We ran rev-vdW-DF2 on WMoTe4 in P-6m2 and found that its c33 is 46.88 GPa, its c44 is 20.87 GPa and its Poisson's ratio (Voigt–Reuss–Hill average) is 0.185.
We ran PBE on TiWAl6 in P4/mmm and found that its c33 is 261.7 GPa, its c44 is 101.4 GPa, its Poisson's ratio (Voigt–Reuss–Hill average) is 0.203, its polycrystalline longitudinal sound velocity is 6.839 km/s, its polycrystalline shear wave velocity is 4.176 km/s and its Debye temperature Θ_D from the average sound velocity is 550.7 K.
When rhombohedral In₂S₃ in R-3m is calculated with PBE+D3(BJ), the c33 is 42.11 GPa, the c44 is 15.75 GPa and the Poisson's ratio (Voigt–Reuss–Hill average) is 0.260.
We ran PBE on LiScF4 in R-3m and found that its c33 is 75.76 GPa, its c44 is 31.27 GPa, its Poisson's ratio (Voigt–Reuss–Hill average) is 0.339, its polycrystalline longitudinal sound velocity is 5.509 km/s, its polycrystalline shear wave velocity is 2.720 km/s and its Debye temperature Θ_D from the average sound velocity is 402.7 K.
When tetragonal ordered Hf₀.₅Zr₀.₅O₂ in I-4m2 is calculated with PBE, the c33 is 222.4 GPa, the c44 is 21.78 GPa, the Poisson's ratio (Voigt–Reuss–Hill average) is 0.392, the polycrystalline longitudinal sound velocity is 6.040 km/s, the polycrystalline shear wave velocity is 2.543 km/s and the Debye temperature Θ_D from the average sound velocity is 353.3 K.
When tetragonal ordered In₀.₅Ga₀.₅As in P-4m2 (at the lattice parameters of InGaP₂) is calculated with PBE, the c33 is 120.6 GPa and the c44 is 42.30 GPa.
We ran PBEsol on tetragonal AlYAs₂ in P4/mmm (at the lattice parameters of ScAlAs₂) and found that its c33 is 254.4 GPa, its c44 is 15.72 GPa and its Poisson's ratio (Voigt–Reuss–Hill average) is 0.329.
We ran PBEsol on rhombohedral ordered AlP₀.₅As₀.₅ in R-3m and found that its c33 is 150.3 GPa, its c44 is 59.06 GPa, its Poisson's ratio (Voigt–Reuss–Hill average) is 0.288, its polycrystalline longitudinal sound velocity is 6.465 km/s, its polycrystalline shear wave velocity is 3.527 km/s and its Debye temperature Θ_D from the average sound velocity is 455.7 K.
When rhombohedral Mg₂AsI in R3m is calculated with PBEsol, the c33 is 27.61 GPa and the c44 is 5.55 GPa.
When trigonal ordered In₀.₅Al₀.₅N in P3m1 is calculated with LDA, the c33 is 344.2 GPa and the c44 is 62.14 GPa.
We ran PBE on trigonal ordered Ga₀.₅Al₀.₅As in P3m1 and found that its c33 is 137.8 GPa, its c44 is 32.42 GPa, its Poisson's ratio (Voigt–Reuss–Hill average) is 0.243, its Vickers hardness H_V from an empirical formula is 5.941 GPa, its polycrystalline longitudinal sound velocity is 5.191 km/s and its polycrystalline shear wave velocity is 3.024 km/s.
When trigonal WSSe in P-3m1 is calculated with GFN1-xTB (tight binding), the c33 is 80.46 GPa, the c44 is 14.55 GPa and the Poisson's ratio (Voigt–Reuss–Hill average) is 0.233.